Within r2SCAN, Al3O6Y (#146) is found to have a mean atomic volume of 9.6 Å³/atom.
La2RuMnO6 (Fm-3m) was studied in LDA, where its mean atomic volume equals 11.3 Å³/atom.